{"formula": "CaAuGe", "sg": "P-62m", "xc": "PBEsol", "formation energy from the elements [eV atom⁻¹]": -0.6}
{"formula": "tetragonal ordered Hf0.5Zr0.5SiO4", "sg": "I-4m2", "case": "+6.75% [110]/[001] shear strain", "xc": "PBE", "nearest-neighbor distance averaged over all atoms [Å]": 1.723, "min. O–1NN distance [Å]": 1.637, "largest O–ligand distance in the first coordination shell [Å]": 1.658}
{"formula": "orthorhombic ordered AlP0.5As0.25Sb0.25", "sg": "Pmm2", "case": "-1% axial strain in the [010] direction", "xc": "LDA", "strain energy [meV per atom]": 0.784, "tension-positive uniaxial stress [GPa]": -1.116}
{"formula": "orthorhombic FeCoB2", "sg": "Pmc2_1", "case": "-3.6% equibiaxial strain in (001), other strain components zero", "xc": "PBEsol", "remark": "doubtful", "strain energy [meV per atom]": 52.05}
{"formula": "rhombohedral V2N", "sg": "R-3m", "case": "in the unit cell of Mo2N", "xc": "PBE", "electronic DOS in a window of about ±0.2 eV centered on the Fermi energy [states/eV per atom]": 1.060, "average Fermi velocity [10⁵ m/s]": 2.411}
{"formula": "orthorhombic Pb3CdSn2Se6", "sg": "Cmmm", "case": "in the unit cell of Pb3CdSn2S6", "xc": "PBEsol", "remark": "doubtful", "electronic DOS in a window of about ±0.4 eV centered on the Fermi energy [states/eV per atom]": 0.108}
{"formula": "TaNb", "sg": "Cmmm", "case": "on the lattice of TaW", "xc": "PBE", "lowest q = 0 optical phonon frequency ν_opt (minus sign if imaginary) [cm^-1]": 121.9}
{"formula": "rhombohedral WAlCrN3", "sg": "R32", "xc": "SCAN", "calculated energy gap [eV]": 0.5}